First-principles data

Si(OEt)4 adsorbed on bare Mo(110), non-dissociative adsorption, θ = 0.89 nm⁻² by rev-vdW-DF2 (remark: partly dissociated, with a bond stretched by over 18%) → shortest bond from adsorbate Si to surface Mo 2.58 Å
pristine p(2×2)-reconstructed Si(100) with buckled dimers, C atom (bonded to 3 H and Si; one of 3 alike) of intact adsorbed SiMe3(OH), adsorbate coverage of 0.85 per nm² by PBEsol ΔSCF on r²SCAN+rVV10 geometries (remark: its lab check passed, but had no case like this; at best metastable, as a reacted form is lower) → core-level C 1s binding energy (from the vacuum level of the adsorbate-free surface, calibrated to one measured line) 289.75 eV
α-gallium(III) oxide in R-3c, Ag_Ga by G0W0@r²SCAN + r²SCAN relaxation energies (remark: less sure for a partly filled d or f shell; the host's gap may be too narrow; not converged with the cell's size; not checked against measurements) → transition level above valence band (+2/+1) 1.14 eV, transition level above valence band (-1/-2) 3.34 eV
Cu2O(100) with a bridging OH density of 5.6 nm⁻², as a model of the native oxide on Cu, reaction [C2H3O2]* + Ru(tmm)(CO)3 → [C2H3O2]Ru(tmm)(CO)2* + CO (Ru(tmm)(CO)3 = tricarbonyl(trimethylenemethane)ruthenium) at a full inhibitor layer of acetic acid (bound by AcOH + OH* → C2H3O2* + H2O; 5.6 per nm²), less one molecule per cell,, supercell area 1.43 nm², p_gas = 10 Pa by transition-state theory on rev-vdW-DF2//r²SCAN+rVV10 (remark: not checked against measurements; an unconfirmed saddle; with estimated vibrations) → log10 of the net rate per site in s⁻¹, ignoring competing reactions (150 °C) -20.2, log10 of the net rate per site in s⁻¹, ignoring competing reactions (250 °C) -16.6, log10 of the net rate per site in s⁻¹, ignoring competing reactions (350 °C) -14.1